DFT results

compound; symmetry; method; result
F6TiTl2; P-3m1; a calculation of effective masses (r2SCAN on HSE06's structure, without spin-orbit coupling); "hole mass in the lightest direction 1.38 mₑ; hole mass in the heaviest direction 3.02 mₑ; holes' distance to the next band at their edge 0.44 eV; electrons' least distance to the next band, among the states near their edge 0.00 eV; holes' least distance to the next band, among the states near their edge 0.00 eV; mean mass of the heavier carrier in r2SCAN 16.16 mₑ"
O4PbSi; I41/amd; a calculation of effective masses (r2SCAN on HSE06's structure, without spin-orbit coupling); "hole mass in the lightest direction 2.51 mₑ; hole mass in the heaviest direction 7.64 mₑ; holes' distance to the next band at their edge 0.14 eV; electrons' least distance to the next band, among the states near their edge 1.93 eV; holes' least distance to the next band, among the states near their edge 0.11 eV"
silver tetrachloroaurate (AgAuCl4); C2/c; a calculation of effective masses (r2SCAN on HSE06+D3's structure, without spin-orbit coupling); "hole mass in the lightest direction 1.11 mₑ; hole mass in the heaviest direction 3.57 mₑ; holes' distance to the next band at their edge 0.23 eV; electrons' least distance to the next band, among the states near their edge 0.25 eV; holes' least distance to the next band, among the states near their edge 0.13 eV"
zinc indium selenide (ZnIn2Se4); P63mc; a calculation of effective masses (r2SCAN on HSE06+D3's structure, without spin-orbit coupling); "hole mass in the lightest direction 0.51 mₑ; holes' distance to the next band at their edge 0.00 eV; electrons' least distance to the next band, among the states near their edge 0.63 eV; holes' least distance to the next band, among the states near their edge 0.00 eV"